Relaxed structures from a DFT study of the P vacancy at the P core of the 30° Shockley partial in InP (F-43m)

They can include metastable forms and reference structures, such as a clean host or a free molecule. Learned potentials proposed many of the starting structures, and made any amorphous part.

The defect in the dipole's cell (In288P287, charge +1), relaxed in r2SCAN:
575
Lattice="22.3452 -20.4671 0.9988 21.172 20.4671 -0.9253 0 0 16.707" pbc="T T T"
P 13.011 9.77 -0.405
In 27.544 7.253 -0.25
P 27.525 9.805 -0.25
In 15.436 10.614 -0.277
In 29.918 10.69 -0.34
P 15.469 13.184 -0.254
P 17.882 6.372 -0.227
P 25.147 6.385 -0.187
In 20.299 7.219 -0.19
P 20.285 9.777 -0.206
In 22.699 10.63 -0.2
P 22.711 13.186 -0.161
In 17.895 14.033 -0.172
In 25.121 14.044 -0.197
P 22.807 2.97 -0.102
In 25.204 3.831 -0.127
P 17.966 16.597 -0.078
P 25.149 16.593 -0.11
In 20.398 17.465 -0.054
In 22.935 0.417 0.035
In 28.001 -2.997 0.244
In 13.499 -2.999 0.271
P 30.529 -7.247 0.396
In 11.145 -6.37 0.427
P 11.113 -3.834 0.381
P 32.969 -3.761 0.376
In 32.947 -6.359 0.489
P 8.753 -7.237 0.628
In 6.371 -2.992 0.755
In 35.419 -3.022 0.811
P 6.403 -0.453 1.033
In 4.075 0.455 0.997
P 42.95 -0.441 1.112
P 35.72 -0.455 1.185
In 40.563 0.43 1.173
P 4.423 2.99 1.258
In 6.902 3.756 1.345
P 6.938 6.334 1.43
In 35.992 3.945 1.471
P 35.978 6.476 1.537
In 33.553 0.681 1.579
In 9.37 7.168 1.615
P 9.72 -0.51 1.696
P 11.882 2.92 1.743
P 33.57 3.163 1.695
In 31.146 7.312 1.714
P 31.134 9.853 1.733
In 11.797 10.642 1.666
P 14.243 6.372 1.767
P 28.761 6.414 1.837
P 16.656 9.78 1.824
In 26.308 10.638 1.846
P 19.164 2.97 1.949
In 14.284 3.809 1.854
In 28.792 3.865 1.88
P 21.517 6.372 1.906
In 16.663 7.218 1.853
In 23.924 7.227 1.899
P 23.903 9.78 1.887
In 19.076 10.626 1.881
P 19.099 13.187 1.917
P 26.307 13.188 1.883
In 21.517 14.043 1.936
P 26.418 2.973 1.968
In 21.575 3.817 1.971
P 21.576 16.602 2.029
In 23.993 17.473 2.003
P 16.87 -0.427 2.119
P 24.186 -0.442 2.12
P 31.39 -0.433 2.095
In 12.044 0.371 2.087
In 19.282 0.418 2.104
In 26.58 0.422 2.101
In 21.954 -16.617 2.25
P 19.537 -17.479 2.288
P 22.013 -14.059 2.334
In 24.435 -13.214 2.346
P 19.588 -7.231 2.343
In 21.999 -6.39 2.334
P 21.932 -3.835 2.254
In 17.073 -2.974 2.271
In 24.343 -2.996 2.272
In 17.222 -13.168 2.382
P 24.453 -10.652 2.372
P 17.207 -10.622 2.41
In 19.619 -9.783 2.367
In 26.878 -9.82 2.422
P 26.868 -7.253 2.388
In 14.74 -6.379 2.421
P 14.682 -3.831 2.371
P 29.254 -3.834 2.367
In 31.683 -2.996 2.426
In 9.892 -2.938 2.448
In 12.359 -9.74 2.533
P 12.323 -7.185 2.543
In 29.29 -6.408 2.466
P 31.731 -10.713 2.564
P 34.164 -7.239 2.606
In 7.536 -6.419 2.729
In 36.599 -6.424 2.824
P 7.546 -3.885 2.806
P 36.65 -3.847 2.911
In 39.1 -3.013 3.009
P 2.973 -0.435 3.119
In 7.81 0.411 3.06
P 39.299 -0.448 3.231
In 0.59 0.433 3.168
In 36.944 0.484 3.302
P 8.109 2.941 3.472
P 37.106 3.025 3.553
In 34.776 7.304 3.643
P 10.584 6.304 3.74
In 10.575 3.716 3.764
In 32.323 3.958 3.803
P 32.361 6.485 3.793
In 13 7.2 3.837
P 13.009 9.778 3.778
In 29.922 10.674 3.835
In 27.54 7.252 3.928
P 27.523 9.801 3.926
In 15.433 10.627 3.902
P 15.46 13.198 3.926
P 15.521 2.965 3.971
P 29.989 3.01 3.984
In 17.941 3.811 4.029
In 25.197 3.829 4.047
P 17.885 6.37 3.954
P 25.144 6.382 3.986
In 20.301 7.218 3.991
P 20.286 9.777 3.972
In 22.698 10.631 3.98
P 22.713 13.188 4.018
In 17.888 14.037 4.004
In 25.123 14.049 3.985
P 22.804 2.967 4.066
P 17.946 16.601 4.099
P 25.172 16.607 4.076
In 20.375 17.462 4.124
P 27.784 -0.453 4.215
P 20.554 -0.438 4.177
In 15.615 0.413 4.197
In 22.949 0.415 4.183
In 30.139 0.474 4.158
P 23.136 -17.476 4.338
In 25.565 -16.618 4.348
P 18.308 -3.836 4.348
In 20.708 -2.989 4.331
P 13.178 -0.428 4.297
In 18.358 -16.602 4.386
P 25.634 -14.061 4.44
In 20.813 -13.199 4.427
P 23.216 -7.242 4.43
In 18.372 -6.388 4.429
P 25.577 -3.847 4.379
In 13.443 -2.97 4.44
In 27.994 -3.008 4.431
P 18.396 -14.048 4.463
In 28.07 -13.24 4.505
P 28.096 -10.67 4.522
P 20.82 -10.642 4.454
In 15.999 -9.786 4.507
In 23.238 -9.8 4.456
P 15.968 -7.241 4.487
In 25.636 -6.409 4.464
P 13.587 -10.623 4.584
In 30.522 -9.827 4.633
P 30.529 -7.245 4.576
In 11.103 -6.316 4.639
P 32.974 -3.769 4.576
P 11.021 -3.737 4.631
In 32.951 -6.368 4.673
P 8.734 -7.251 4.804
In 6.416 -3.015 4.932
In 35.424 -3.009 5.002
P 6.642 -0.457 5.152
In 4.239 0.434 5.19
P 42.866 -0.442 5.294
P 35.698 -0.438 5.373
In 40.483 0.436 5.35
P 4.429 2.989 5.437
In 6.868 3.834 5.523
P 6.928 6.392 5.616
In 35.982 3.943 5.675
P 35.971 6.477 5.728
In 9.367 7.195 5.798
In 11.8 10.654 5.848
In 33.538 0.683 5.896
P 11.835 2.886 5.933
P 33.557 3.168 5.893
P 14.23 6.354 5.948
In 31.135 7.302 5.896
P 31.131 9.838 5.907
In 14.266 3.786 6.033
P 28.75 6.408 6.013
In 16.654 7.21 6.028
P 16.65 9.775 5.998
In 26.307 10.629 6.024
P 19.188 2.972 6.127
P 26.4 2.967 6.142
In 28.772 3.862 6.077
P 21.525 6.373 6.084
In 23.931 7.223 6.077
P 23.902 9.777 6.065
In 19.071 10.623 6.057
P 19.095 13.185 6.089
P 26.3 13.178 6.066
In 21.512 14.041 6.111
P 16.957 -0.437 6.239
In 21.593 3.819 6.15
P 21.568 16.601 6.198
In 23.981 17.475 6.175
P 24.148 -0.451 6.291
P 31.363 -0.445 6.28
In 19.35 0.42 6.251
In 26.532 0.416 6.277
In 21.935 -16.613 6.43
P 21.926 -3.841 6.432
In 17.092 -2.986 6.425
P 19.515 -17.477 6.469
P 22.004 -14.057 6.512
In 24.425 -13.206 6.527
In 19.616 -9.788 6.546
P 19.583 -7.235 6.521
In 21.995 -6.396 6.513
P 14.704 -3.857 6.484
In 24.335 -3.003 6.451
In 12.09 0.386 6.509
In 17.218 -13.175 6.567
P 17.204 -10.629 6.592
P 24.448 -10.647 6.551
In 26.875 -9.819 6.603
P 26.864 -7.253 6.567
In 14.754 -6.406 6.575
In 29.286 -6.411 6.649
P 29.246 -3.838 6.552
In 31.675 -3.005 6.626
P 31.732 -10.693 6.745
In 12.373 -9.806 6.681
P 12.353 -7.265 6.659
P 34.166 -7.231 6.791
In 7.531 -6.446 6.915
In 9.924 -3.09 6.875
In 36.597 -6.404 7.009
P 7.528 -3.906 7.017
P 36.642 -3.83 7.107
In 39.095 -3.005 7.195
P 2.974 -0.43 7.243
In 0.587 0.435 7.298
In 7.659 0.446 7.329
P 39.278 -0.442 7.431
In 36.905 0.469 7.551
P 8.086 2.965 7.623
P 9.925 -0.627 7.737
P 37.095 3.019 7.75
In 34.763 7.309 7.84
P 10.577 6.312 7.915
In 10.565 3.728 7.961
In 32.316 3.963 8.015
P 32.346 6.494 7.973
In 12.997 7.203 8.016
P 13.01 9.781 7.956
In 29.911 10.647 8.014
P 15.556 2.97 8.138
P 17.896 6.384 8.127
In 27.54 7.235 8.117
P 20.287 9.781 8.149
P 27.514 9.783 8.105
In 15.435 10.627 8.077
P 15.468 13.196 8.097
P 29.977 3.005 8.156
In 17.964 3.83 8.199
In 25.203 3.821 8.238
P 25.142 6.374 8.168
In 20.311 7.225 8.167
In 22.699 10.629 8.158
P 22.704 13.185 8.195
In 17.897 14.039 8.181
In 25.111 14.039 8.165
In 30.09 0.463 8.326
P 22.806 2.964 8.253
P 17.967 16.601 8.27
P 25.135 16.591 8.252
In 20.397 17.469 8.306
P 13.524 -0.492 8.427
P 27.733 -0.455 8.373
P 20.542 -0.434 8.374
In 15.858 0.432 8.354
In 22.942 0.411 8.376
P 23.129 -17.476 8.509
In 25.555 -16.616 8.521
P 18.302 -3.835 8.524
In 20.704 -2.986 8.508
In 18.341 -16.607 8.574
P 18.393 -14.052 8.647
P 25.63 -14.059 8.615
In 20.809 -13.203 8.611
P 20.818 -10.647 8.634
In 23.235 -9.805 8.64
P 23.211 -7.247 8.609
In 18.367 -6.388 8.608
In 25.63 -6.416 8.646
P 25.565 -3.855 8.558
In 13.555 -3.043 8.603
In 27.978 -3.003 8.612
In 28.061 -13.226 8.7
P 28.091 -10.661 8.708
In 15.99 -9.789 8.687
P 15.961 -7.241 8.665
P 13.574 -10.613 8.782
In 30.521 -9.824 8.818
P 30.528 -7.244 8.759
In 11.182 -6.563 8.809
P 11.232 -4.054 8.792
P 32.979 -3.766 8.761
In 32.949 -6.357 8.857
P 8.744 -7.284 8.978
In 6.358 -3.013 9.12
In 35.421 -2.935 9.196
P 6.402 -0.456 9.335
In 4.07 0.46 9.391
P 42.945 -0.438 9.476
In 40.551 0.428 9.513
P 35.589 -0.384 9.578
P 4.409 2.998 9.614
In 6.865 3.816 9.703
P 6.925 6.375 9.801
In 35.924 3.913 9.867
P 35.968 6.457 9.908
P 9.988 -0.648 9.98
In 9.367 7.178 9.986
In 11.797 10.647 10.029
P 11.893 2.907 10.08
P 33.519 3.136 10.054
P 14.246 6.373 10.12
In 31.134 7.317 10.079
P 31.13 9.853 10.096
In 14.298 3.811 10.195
P 28.758 6.397 10.199
In 16.666 7.221 10.204
P 16.658 9.784 10.175
P 23.908 9.783 10.244
In 19.079 10.631 10.236
In 26.314 10.64 10.203
P 26.316 13.191 10.238
P 19.182 2.974 10.311
P 26.42 2.968 10.331
In 21.59 3.822 10.332
In 28.806 3.843 10.279
P 21.525 6.377 10.264
In 23.933 7.228 10.258
P 19.103 13.192 10.271
In 21.522 14.048 10.296
P 31.257 -0.46 10.387
In 12.27 0.385 10.442
P 21.586 16.607 10.387
In 24.006 17.477 10.374
P 16.965 -0.433 10.498
P 24.16 -0.448 10.479
In 19.357 0.424 10.473
In 26.549 0.415 10.466
P 19.525 -17.482 10.644
In 21.942 -16.621 10.612
P 21.922 -3.839 10.61
In 17.118 -2.984 10.62
In 24.332 -3.001 10.629
P 22.007 -14.063 10.693
In 17.206 -13.178 10.746
In 24.429 -13.22 10.713
P 24.446 -10.659 10.733
In 19.612 -9.788 10.723
P 26.855 -7.265 10.75
P 19.581 -7.235 10.698
In 21.992 -6.394 10.689
P 14.739 -3.868 10.698
P 29.225 -3.854 10.727
In 33.496 0.67 10.687
P 17.2 -10.63 10.769
In 26.871 -9.83 10.794
In 14.764 -6.414 10.769
In 29.274 -6.417 10.826
In 9.992 -3.116 10.79
In 31.638 -2.972 10.774
P 31.731 -10.706 10.926
In 12.377 -9.803 10.908
P 12.365 -7.264 10.933
P 34.167 -7.237 10.968
In 7.546 -6.42 11.078
In 36.599 -6.413 11.176
P 7.58 -3.877 11.151
P 36.661 -3.845 11.26
In 7.861 0.382 11.268
In 39.111 -3.014 11.364
P 3.018 -0.436 11.519
In 0.62 0.429 11.533
P 39.353 -0.46 11.579
In 36.973 0.389 11.655
P 8.147 2.902 11.758
P 37.097 2.968 11.908
In 34.773 7.303 12.014
In 10.605 3.675 12.138
P 10.589 6.272 12.089
P 13.009 9.763 12.133
In 32.375 4.005 12.175
P 32.348 6.528 12.158
In 12.998 7.182 12.196
In 29.923 10.694 12.198
P 15.521 2.959 12.319
P 30.039 2.974 12.342
P 17.887 6.372 12.306
P 25.153 6.386 12.346
In 20.304 7.224 12.347
In 27.551 7.256 12.289
P 20.293 9.784 12.327
P 27.529 9.809 12.283
In 15.431 10.616 12.255
In 22.708 10.642 12.337
P 15.462 13.185 12.272
In 25.149 14.07 12.346
P 22.814 2.971 12.43
In 17.94 3.814 12.383
In 25.21 3.83 12.412
P 22.735 13.202 12.373
In 17.888 14.03 12.36
P 25.23 16.628 12.43
In 30.12 0.398 12.519
P 17.954 16.591 12.454
In 20.38 17.457 12.48
P 13.279 -0.462 12.625
P 27.739 -0.456 12.58
P 20.572 -0.434 12.568
In 15.684 0.414 12.553
In 22.966 0.419 12.564
P 23.143 -17.478 12.694
In 18.323 -16.617 12.74
In 25.575 -16.632 12.72
P 25.56 -3.853 12.738
P 18.316 -3.835 12.719
In 13.497 -3.005 12.745
In 20.714 -2.986 12.696
P 18.391 -14.058 12.819
P 25.638 -14.072 12.804
In 20.804 -13.204 12.784
P 20.813 -10.646 12.811
In 23.23 -9.803 12.814
P 23.207 -7.245 12.787
In 18.377 -6.386 12.789
In 25.626 -6.412 12.823
In 27.973 -3.004 12.786
In 28.076 -13.259 12.901
P 28.099 -10.684 12.892
In 16.003 -9.782 12.87
P 15.975 -7.236 12.857
P 30.533 -7.242 12.93
P 32.988 -3.741 12.91
P 13.598 -10.627 12.974
In 30.521 -9.823 12.994
In 11.128 -6.343 12.999
In 32.95 -6.336 13.022
P 11.09 -3.778 12.975
P 8.743 -7.226 13.163
In 6.483 -2.97 13.302
In 35.457 -2.985 13.355
P 6.883 -0.438 13.54
In 33.596 0.663 13.497
P 42.891 -0.45 13.647
In 4.4 0.398 13.568
In 40.516 0.432 13.697
P 35.838 -0.473 13.79
P 4.472 2.961 13.792
In 6.94 3.704 13.889
In 35.96 3.924 14.009
P 6.957 6.295 13.981
P 35.983 6.465 14.084
In 9.374 7.17 14.147
P 33.577 3.112 14.228
In 11.795 10.647 14.197
P 11.78 2.694 14.277
P 14.205 6.283 14.297
In 31.137 7.327 14.259
P 31.133 9.863 14.272
In 14.199 3.687 14.381
In 28.811 3.848 14.403
P 21.533 6.385 14.438
P 28.762 6.403 14.37
In 16.627 7.175 14.38
In 23.941 7.245 14.43
P 16.641 9.749 14.35
P 23.929 9.804 14.419
In 19.062 10.61 14.411
In 26.337 10.682 14.378
P 19.096 13.175 14.444
P 26.369 13.244 14.419
P 19.183 2.976 14.483
P 26.425 2.973 14.505
In 21.591 3.827 14.505
In 21.514 14.038 14.463
In 23.998 17.471 14.52
P 16.939 -0.434 14.632
P 31.493 -0.377 14.599
In 19.335 0.424 14.629
P 21.58 16.598 14.55
P 24.165 -0.443 14.675
In 11.772 0.047 14.689
In 26.553 0.421 14.657
P 19.523 -17.478 14.812
In 21.94 -16.615 14.783
P 21.927 -3.836 14.799
In 17.081 -2.985 14.789
In 24.336 -2.996 14.811
P 22.006 -14.058 14.865
In 17.218 -13.171 14.918
In 24.426 -13.207 14.882
P 24.45 -10.648 14.904
In 19.617 -9.782 14.904
P 26.869 -7.251 14.921
P 19.583 -7.229 14.885
In 14.756 -6.376 14.938
In 21.995 -6.391 14.871
P 14.688 -3.831 14.863
P 29.26 -3.828 14.892
In 31.674 -2.921 14.929
P 17.207 -10.623 14.954
In 26.877 -9.817 14.962
P 12.354 -7.226 15.049
In 29.29 -6.398 14.995
P 31.731 -10.713 15.096
In 12.371 -9.769 15.055
P 34.163 -7.236 15.135
In 10.063 -2.578 15.071
In 7.604 -6.307 15.275
In 36.601 -6.432 15.358
P 36.664 -3.866 15.447
P 7.702 -3.737 15.376
In 39.106 -3.011 15.548
P 3.001 -0.436 15.561
In 0.612 0.436 15.64
P 39.354 -0.456 15.795
In 8.062 0.233 15.936
In 36.999 0.466 15.85
P 8.188 2.832 16.006
P 37.122 3.014 16.079
In 34.769 7.327 16.174
In 10.616 3.706 16.3
In 32.356 3.954 16.29
P 10.592 6.291 16.257
P 32.363 6.489 16.325
In 13.004 7.19 16.359
P 15.519 2.958 16.494
P 30.014 3.012 16.512
In 17.933 3.816 16.548
In 30.186 0.466 16.627
P 13.311 -0.469 16.739
P 20.532 -0.43 16.745
P 27.815 -0.442 16.742
In 15.687 0.412 16.685
P 23.148 -17.476 16.857
In 18.359 -16.603 16.918
In 25.583 -16.627 16.867
P 18.289 -3.824 16.894
P 25.584 -3.842 16.911
In 20.694 -2.982 16.87
P 25.64 -14.067 16.961
P 18.403 -14.049 16.995
In 28.08 -13.259 17.04
In 20.816 -13.197 16.96
P 20.825 -10.642 16.987
In 15.99 -9.768 17.042
In 23.24 -9.798 16.99
P 15.954 -7.218 17.032
P 23.221 -7.24 16.962
In 18.362 -6.377 16.968
In 25.639 -6.403 16.995
P 28.099 -10.684 17.054
P 13.575 -10.593 17.142
In 30.522 -9.83 17.164
